First-principles data

| Crystal | System | Theory | Remark | Ru 3d5/2 BE shift from the substrate signal [eV] | Ru 3d5/2 XPS shift due to initial-state effects, measured from the substrate's own peak [eV] | Screening component of the substrate-referenced ruthenium 3d5/2 binding-energy shift [eV] |
|---|---|---|---|---|---|---|
| clean (110) surface of RuAl | surface Ru atom (bonded to 6 Al and 4 Ru, and to Cl of the adsorbate; 0.1 Å above the adsorbate-free surface's top heavy atom; one of 4 alike) beside intact adsorbed ZrCl4, coverage 1.00 × 10¹⁴ cm⁻² | r2SCAN ΔSCF on r2SCAN+rVV10 geometries | its lab check passed, but had no case like this | -0.07 | 0.06 | -0.13 |